Computed values

1. Sr3As2 [C2/m], Sn substituting for As, 1 in 14: DFT-r2SCAN cell spin magnetic moment 1 μB, highest spin moment of any atom 0.347 μB
2. akimotoite (MgSiO3) [R-3], Sb substituting for Si, 1 in 8: WC cell spin magnetic moment 1 μB, highest spin moment of any atom 0.286 μB